DFT results

Task: estimate the PBEsol, from the optical spectrum result for Ca$_{4}$LaIr (I4/m) (wavelength: 633, thickness: 10).
Answer: plasma frequency ω$_{p}$ of the free electrons 2.64 eV